triclinic La$_{2}$Tc$_{2}$O$_{9}$ in P-1 by DFT-HSE06 -> theoretical smallest direct band-gap energy E$_{g}$,dir 1.01 eV
rhombohedral K$_{3}$TeO$_{3}$F$_{3}$ in R3 by DFT-r2SCAN -> energy above the hull (EAH) 0.0 meV per atom, cohesive energy of the solid 3.75 eV atom⁻¹, calculated density 3.40 g/cm³, formation energy per atom including spin-orbit coupling -2.142 eV atom⁻¹
LaYGaSi in Amm2 by DFT-r2SCAN -> mean Bader charge on lanthanum atoms 1.23 e, mean Bader charge on yttrium atoms 1.53 e, mean Bader charge on gallium atoms -1.16 e, mean Bader charge on silicon atoms -1.61 e
C24H28LiN8PrS4 in I-4 by r2SCAN+rVV10 (remark: 4f levels left out) -> energy above the hull (EAH) 163 meV per atom, calculated density 1.62 g/cm³
Nb2PdSe4S2 in C2/m by r2SCAN+rVV10 -> B$_{0}$ 44 GPa
Na2SnBr5 in Cmcm by r2SCAN+rVV10 -> E$_{f}$ -1.20 eV atom⁻¹
orthorhombic Ti$_{2}$Zn$_{2}$In in Cmmm by DFT-r2SCAN -> shortest Zn–Zn bond length 2.44 Å, closest Zn–In contact distance 2.70 Å, closest Ti–Zn contact distance 2.80 Å
hexagonal RbCoH$_{3}$ in P6$_{3}$/mmc by DFT-r2SCAN -> fraction of incident sunlight absorbed by an opaque specimen 74 %, T$_{lum}$ (film thickness 10 nm) 92 %, hyperbolic spectral bandwidth Δ(ħω) 1.55 eV, interband ε$_{2}$ averaged over 800–2500 nm 0.23
orthorhombic ordered Mg$_{0.5}$Zn$_{0.5}$Se in Pmn2$_{1}$ by GW (G₀W₀@r2SCAN) -> theoretical smallest direct band-gap energy E$_{g}$,dir 3.54 eV, quasiparticle renormalization factor Z at the VBM 0.79, CBM quasiparticle weight Z 0.82, theoretical electronic band gap E$_{g}$ with SOC included 3.43 eV, theoretical SOC-corrected minimum direct gap 3.43 eV
monoclinic Mg$_{2}$Mn$_{3}$VS$_{8}$ in C2/m by DFT-r2SCAN -> E$_{f}$ -1.14 eV atom⁻¹
monoclinic ordered Zr$_{0.5}$Ti$_{2.5}$N$_{2}$ in C2/m by DFT-r2SCAN -> CIELAB lightness 78, color coordinate a* 1, b* (CIELAB color) 3, metric chroma C*$_{ab}$ 3
monoclinic Sr$_{3}$UPu$_{2}$P$_{6}$ in C2/m by r2SCAN+rVV10 -> net magnetic moment μ 0.00 μB per atom